Simulation summary

Zn3InGaO6 (R3m, no. 160), -3% [0001] uniaxial strain by GGA-PBE → harmonic mean of the directional hole effective masses 0.974 m0, strain energy per atom 5.983 meV atom⁻¹, σ_uniaxial (tensile > 0) -4.969 GPa